Computed values

compound  theory  remark  thermodynamic energy threshold E<sub>thr</sub> at 0 K [eV]
the gas-phase dissociative electron attachment e⁻ + IrF2(NH2) → IrF(NH2)⁻ + F  r²SCAN-D4//ωB97X-D3(BJ)  not checked against measurements  2.16
dissociative ionization channel e⁻ + GaH<sub>3</sub>(OH<sub>2</sub>)(g) → GaH<sub>3</sub>⁺(g, loosely bound fragments) + H<sub>2</sub>O(g) + 2 e⁻  PBE0-D3(BJ)//ωB97X-D3(BJ)  not checked against measurements  10.55
process MoHF(g) + e⁻ → MoH(g) + F⁺(g) + 2e⁻  B2GP-PLYP-D3(BJ)//ωB97X-D3(BJ)  not checked against measurements  22.41
gas-phase dissociative electron attachment e⁻ + ScHEt2 → ScHEt + C2H5⁻  PBE0-D3(BJ)//ωB97X-D3(BJ)  not checked against measurements  3.15